With HSE06 with spin-orbit coupling where it matters, over all directions, we obtain for triclinic F5GaZn [No. 2] (carriers: electrons) an electron effective mass of 0.48 electron masses.